Crystal; Space group; Theory; Result
hexagonal V3SiS6; P6_3/mcm, hexagonal; r2SCAN; "shortest Si–S distance 2.36 Å; shortest V–S distance 2.36 Å"
orthorhombic RuSc2Ge2; Immm, orthorhombic; r2SCAN; "nearest-neighbour spacing d(Ge–Ge) 2.47 Å; shortest Ru–Ge distance 2.47 Å; shortest Sc–Ge distance 2.80 Å"
orthorhombic Ga3Ir2Ba3; Cmcm, orthorhombic; r2SCAN; "shortest Ir–Ga distance 2.52 Å; shortest Ba–Ga distance 3.28 Å; shortest Ba–Ir distance 3.33 Å"
rhombohedral Ag3SeF; R3, rhombohedral; r2SCAN; "shortest Ag–F distance 2.28 Å; shortest Ag–Se distance 2.61 Å"